{"compound": "CoNiAl6", "space_group": "R3m", "method": "PBEsol", "density of electronic states g(E) within roughly 0.2 eV on either side of the Fermi level [states/eV per atom]": 0.695, "DOS spin polarization near EF [%]": -32.64, "highest spin magnetic moment among all atomic sites [μ_B]": 1.222}
{"compound": "cobalt diselenide (CoSe2)", "space_group": "Fd-3m", "system": "(001) face, 11.9 Å thick film", "method": "v2-sregTM", "density of electronic states g(E) within roughly 0.2 eV on either side of the Fermi level [states/eV per atom]": 0.674}
{"compound": "Cu2SiSe4", "space_group": "I-42m", "method": "WC", "density of electronic states g(E) within roughly 0.2 eV on either side of the Fermi level [states/eV per atom]": 0.780}
{"compound": "CaMgAl", "space_group": "P-62m", "method": "PBEsol", "remark": "doubtful", "density of electronic states g(E) within roughly 0.2 eV on either side of the Fermi level [states/eV per atom]": 0.572}
{"compound": "Mg3ZrPt2", "space_group": "Pmc21", "system": "(110) surface, 3.7 Å film", "method": "PBEsol", "density of electronic states g(E) within roughly 0.2 eV on either side of the Fermi level [states/eV per atom]": 0.562}
{"compound": "CaRhAsF", "space_group": "P4/nmm", "system": "(100) face, 10.0 Å thick film", "method": "HSE06", "density of electronic states g(E) within roughly 0.2 eV on either side of the Fermi level [states/eV per atom]": 0.167}
{"compound": "La3ZnIn2", "space_group": "P4/mmm", "system": "(110) face, 8.0 Å thick film", "method": "BLYP", "density of electronic states g(E) within roughly 0.2 eV on either side of the Fermi level [states/eV per atom]": 1.417}
{"compound": "CuIrS2", "system": "(11-20)-oriented film, about 14 Å thick, orientation given in the ordered crystal's axes, with titanium in place of the outermost iridium", "method": "BLYP", "density of electronic states g(E) within roughly 0.2 eV on either side of the Fermi level [states/eV per atom]": 0.384}
{"compound": "CaPd4Bi2", "space_group": "P42/mnm", "system": "(100) surface, 4.0 Å film", "method": "WC", "density of electronic states g(E) within roughly 0.2 eV on either side of the Fermi level [states/eV per atom]": 0.864}
{"compound": "ScAuZnAl", "space_group": "F-43m", "system": "(110) face, 9.1 Å thick film", "method": "optB88-vdW", "density of electronic states g(E) within roughly 0.2 eV on either side of the Fermi level [states/eV per atom]": 0.475}
{"compound": "Ti5Si", "space_group": "R32", "system": "(10-10) surface, 8.6 Å film", "method": "LDA", "density of electronic states g(E) within roughly 0.2 eV on either side of the Fermi level [states/eV per atom]": 1.285}
{"compound": "AgSn2Bi", "space_group": "P2_1/m", "system": "(010) face, 13.0 Å thick film", "method": "PBEsol", "density of electronic states g(E) within roughly 0.2 eV on either side of the Fermi level [states/eV per atom]": 0.625}
{"compound": "AuCu2Zn", "space_group": "Pmm2", "method": "r²SCAN+SOC", "density of electronic states g(E) within roughly 0.2 eV on either side of the Fermi level [states/eV per atom]": 0.267, "avg. Fermi velocity vF [10⁵ m/s]": 10.16}
{"compound": "orthorhombic gersdorffite (nickel sulfarsenide)", "system": "(010) face, 5.6 Å thick film", "method": "r²SCAN", "density of electronic states g(E) within roughly 0.2 eV on either side of the Fermi level [states/eV per atom]": 0.855}
{"compound": "Ti6Ta2Mo", "space_group": "P-3", "method": "r²SCAN+SOC", "density of electronic states g(E) within roughly 0.2 eV on either side of the Fermi level [states/eV per atom]": 0.937}
{"compound": "Hf4Ru3Ir", "space_group": "I4/mmm", "system": "(100) face, 4.6 Å thick film", "method": "r²SCAN", "density of electronic states g(E) within roughly 0.2 eV on either side of the Fermi level [states/eV per atom]": 0.574}
{"compound": "Y6RuRh5", "space_group": "Cmmm", "system": "(010) face, 14.3 Å thick film", "method": "HSE06", "density of electronic states g(E) within roughly 0.2 eV on either side of the Fermi level [states/eV per atom]": 0.432}
{"compound": "AuAgIn4", "space_group": "P4/mmm", "system": "(101) face, 7.6 Å thick film", "method": "LDA", "density of electronic states g(E) within roughly 0.2 eV on either side of the Fermi level [states/eV per atom]": 0.456}
{"compound": "Ta4TiC5", "space_group": "Immm", "system": "(010) face, 8.8 Å thick film", "method": "PBEsol", "density of electronic states g(E) within roughly 0.2 eV on either side of the Fermi level [states/eV per atom]": 0.313}
{"compound": "ZnInF6", "space_group": "R-3", "system": "(11-20) face, 7.9 Å thick film", "method": "r²SCAN", "density of electronic states g(E) within roughly 0.2 eV on either side of the Fermi level [states/eV per atom]": 0.723}
{"compound": "SrPdCuGe2", "space_group": "I-4m2", "system": "(100) face, 8.6 Å thick film", "method": "PBEsol", "density of electronic states g(E) within roughly 0.2 eV on either side of the Fermi level [states/eV per atom]": 0.592}
{"compound": "MoNi2Al", "space_group": "P4/mmm", "method": "PBEsol", "density of electronic states g(E) within roughly 0.2 eV on either side of the Fermi level [states/eV per atom]": 0.801, "avg. Fermi velocity vF [10⁵ m/s]": 3.855}
{"compound": "Pt3Ag", "space_group": "R-3m", "system": "(11-20) surface, 4.1 Å film", "method": "PBEsol", "density of electronic states g(E) within roughly 0.2 eV on either side of the Fermi level [states/eV per atom]": 1.796}
{"compound": "TaSeTe", "space_group": "P3m1", "system": "nanosheet, layer number N = 1", "method": "r²SCAN+SOC", "density of electronic states g(E) within roughly 0.2 eV on either side of the Fermi level [states/eV per atom]": 0.693}
{"compound": "Ta2Co2Al", "space_group": "P4/mbm", "method": "OFR2", "density of electronic states g(E) within roughly 0.2 eV on either side of the Fermi level [states/eV per atom]": 0.606}
{"compound": "CrRu5Al4", "space_group": "P4/mmm", "system": "(110) face, 6.3 Å thick film", "method": "PBEsol", "remark": "doubtful: the cells may be in different spin or electronic states, so their differences needn't come from the stated change", "density of electronic states g(E) within roughly 0.2 eV on either side of the Fermi level [states/eV per atom]": 1.073}
{"compound": "ScZrTe", "space_group": "P4/nmm", "system": "(101) surface, 10.9 Å film", "method": "r²SCAN+SOC", "density of electronic states g(E) within roughly 0.2 eV on either side of the Fermi level [states/eV per atom]": 1.063}
{"compound": "VPd", "space_group": "P4/nmm", "method": "LDA", "density of electronic states g(E) within roughly 0.2 eV on either side of the Fermi level [states/eV per atom]": 1.035}
{"compound": "Ti2RuAl3", "space_group": "P6_3/mmc", "system": "(10-10) face, 8.8 Å thick film", "method": "vdW-DF3-opt2", "density of electronic states g(E) within roughly 0.2 eV on either side of the Fermi level [states/eV per atom]": 1.101}
{"compound": "YbNi4As2", "space_group": "P42/mnm", "system": "(001) surface, 7.4 Å film", "method": "r²SCAN", "remark": "doubtful", "density of electronic states g(E) within roughly 0.2 eV on either side of the Fermi level [states/eV per atom]": 1.356}
{"compound": "Ti4RhAg", "system": "(110)-oriented film, slab thickness of about 8 Å", "method": "PBEsol", "remark": "doubtful: the cells may be in different spin or electronic states, so their differences needn't come from the stated change", "density of electronic states g(E) within roughly 0.2 eV on either side of the Fermi level [states/eV per atom]": 1.265}
{"compound": "YGe", "space_group": "Pnma", "system": "(100) face, 3.9 Å thick film", "method": "HSE06", "density of electronic states g(E) within roughly 0.2 eV on either side of the Fermi level [states/eV per atom]": 0.842}